Simulation summary

r²SCAN run on low-density a-InGaZnO₄ model with ρ = 5.24 g·cm⁻³, O atom (bonded to 2 In and 1 Zn; to 3 In and 1 Zn without the defect; 2.68 Å from the defect) at interstitial H (charge -1; as H on metal; nearest metals In at 1.8 Å, In at 1.9 Å, Zn at 2.8 Å, Zn at 3.0 Å and Zn at 3.3 Å) (remark: not checked against measurements; a learned potential made the glass; usually not the lowest form at this charge; includes a lasting rearrangement of the glass; without the cell's charged background, about 0.2 eV higher per unit of positive charge; with the core hole its sign may differ) finished: initial-state ΔBE(O 1s) vs. the O mean in the defect-free film = -0.55 eV, change in the atom's initial-state O 1s binding energy on introducing the defect = -0.36 eV